First-principles data

Hg₄Cd₂MgTe₇ [P1, triclinic], In substitutional on Hg (InHg) (site 2 of 4), 1 in 8 by rev-vdW-DF2 (remark: doubtful: it includes the strain energy of another functional's geometry) => substitution energy -0.15 eV
Pd₃RhTe₆ [R3, rhombohedral], In substitutional on Pd (InPd) (site 2 of 3), 1 in 12 by HSE06 (remark: doubtful) => substitution energy 0.51 eV
BaAs₂P [C2/m, monoclinic], Si substitutional on P (SiP), 1 in 8 by r²SCAN => substitution energy 0.98 eV
GaIn₅PSb₅ [Cm, monoclinic], Cd substitutional on In (CdIn) (site 1 of 5), 1 in 15 by r2SCAN+rVV10+SOC (remark: doubtful: it includes the strain energy of another functional's geometry) => substitution energy 0.50 eV
half-Heusler IrHfSb, Nb substitutional on Hf (NbHf), 1 in 16 by PBEsol => substitution energy 2.05 eV
GeTe, Br substitutional on Te (BrTe) (2-fold site) in a sheet, 1 in 16 by HSE06 (remark: doubtful) => substitution energy 0.26 eV
Ga₇P₄As₃ [Cm, monoclinic], S substitutional on As (SAs) (site 2 of 3), 1 in 9 by r²SCAN (remark: doubtful) => substitution energy 0.55 eV
Ta₂Ca₂O₇ [C2/m, monoclinic], Mo substitutional on Ta (MoTa), 1 in 6 by r2SCAN+D3(BJ)-ATM => substitution energy 3.68 eV
hexagonal InYO₃ [P6₃cm, hexagonal], Li substitutional on In (LiIn), 1 in 6 by PBEsol => substitution energy 3.34 eV
Nb₃Ti₅C₂N₆ [Pm, monoclinic], Hf substitutional on Nb (HfNb) (next to 1 C and 5 N), 1 in 6 by PBEsol => substitution energy -1.16 eV
Al₄PtRu₃ [Pmmm, orthorhombic], Ge substitutional on Al (GeAl) (next to 6 Al, 2 Pt and 6 Ru), 1 in 16 by r²SCAN => substitution energy 0.88 eV
TiN, Li substitutional on Ti (LiTi), 1 in 16 by PBEsol => substitution energy 1.76 eV
Zn₂Hg₂CdTe₅ [P1, triclinic], Li substitutional on Zn (LiZn) (site 2 of 2), 1 in 6 by SevenNet-l3i5 (machine-learned potential) => substitution energy -0.72 eV
LuAuSi [P-6m2], Ge substituting for Si, 1 in 8 by PBEsol => substitution energy 0.10 eV
InCd₂LiTe₄ [I4̄2m, tetragonal], Mg substitutional on In (MgIn), 1 in 4 by PBEsol+D3 => substitution energy 0.09 eV
Ni₄TiP₂ [P4₂/mnm, tetragonal], Te substitutional on P (TeP), 1 in 8 by HSE06 => substitution energy 2.24 eV
B₇P₂As₃Sb₂ [R3m, rhombohedral], Si substitutional on B (SiB) (next to 1 As and 3 P), 1 in 28 by MACE-MPA-0 (machine-learned potential) => substitution energy 0.55 eV
BiCa₄Te₂I [I4/mmm, tetragonal], Sn substitutional on Bi (SnBi), 1 in 4 by MACE-MPA-0 (machine-learned potential) => substitution energy 1.00 eV
CuRu₃Ti₄ [Pmmm, orthorhombic], Sc substitutional on Ti (ScTi) (next to 4 Cu and 4 Ru), 1 in 16 by r²SCAN => substitution energy 0.17 eV
LaAuGa2Al4 [P4/mmm], Hg substituting for Ga, 1 in 8 by HSE06 => substitution energy 0.11 eV
Nb2B3 [C2/c], Al substituting for B (site 1 of 3), 1 in 30 by MACE-MPA-0 (machine-learned potential) => substitution energy 3.19 eV
MgLa₂CBi [P4/mmm, tetragonal], Cd substitutional on Mg (CdMg), 1 in 6 by r²SCAN => substitution energy 0.36 eV
NbTa₂ZrN₄ [P4mm, tetragonal], Hf substitutional on Zr (HfZr), 1 in 4 by r²SCAN (remark: doubtful) => substitution energy 0.02 eV
U3H2O10 [P-1], F substituting for O (site 5 of 5), 1 in 20 by PBEsol => substitution energy -0.36 eV